First-principles data

dicobalt hexacarbonyl tert-butylacetylene adsorbed on bare β-Ga2O3(010), not dissociated, surface concentration 0.73E14 cm-2; r2SCAN+rVV10 (remark: the surface is metastable, as it has a lower form); shortest bond from adsorbate Co to surface Ga 2.46 Å; shortest bond from adsorbate C to surface Ga 2.30 Å; shortest bond from adsorbate O to surface Ga 1.98 Å; shortest bond from adsorbate C to surface O 1.34 Å; largest change in Co-C bond length on adsorption 0.176 Å; largest change in C-O bond length on adsorption 0.108 Å